Within r2SCAN, Sn substituting for Zn near the a-Al2O3/a-InGaZn4O7 interface (depth in a-InGaZn4O7 = 0.3 Å, relative to interface 1) (remark: one site in one model; one charge is only metastable; the glass itself may hold the carrier; the same calculation in HSE06 missed its lab check) is found to have a thermodynamic charge-state transition energy (+2/+1) measured from the valence band top of amorphous InGaZn4O7 of 1.85 eV, a thermodynamic charge-state transition energy (+2/0) measured from the valence band top of amorphous InGaZn4O7 of 1.65 eV and a thermodynamic charge-state transition energy (+1/0) measured from the valence band top of amorphous InGaZn4O7 of 1.45 eV.
Zn substituting for Hf near the a-HfO2/a-InGaZn4O7 interface (interface 1, depth 1.0 Å into a-HfO2, 5 oxygen neighbors) was studied in HSE06 (remark: one site in one model; a metastable level; the glass itself may hold the carrier; this method missed its lab check), where its thermodynamic charge-state transition energy (0/-1) measured from the valence band top of amorphous InGaZn4O7 equals 1.89 eV, its trap level (0/-1) below EC of a-InGaZn4O7 equals 0.59 eV, its thermodynamic charge-state transition energy (0/-1) measured from the valence band top of amorphous HfO2 equals 1.62 eV and its trap level (0/-1) below EC of a-HfO2 equals 3.94 eV.